Simulation summary

According to rev-vdW-DF2, Cu in place of one Ti atom in the top plane of the Ti(0001) surface (remark: magnetic, but relaxed without spin) has a signed vertical distance of Cu above the clean slab's top atoms of -0.04 Å, a distance of Cu from the ideal lattice position of 0.04 Å, a Cu–Ti nearest-neighbour distance of 2.69 Å, a net Bader charge of Cu of -1.10 e and a maximum displacement of the host atoms of 0.11 Å.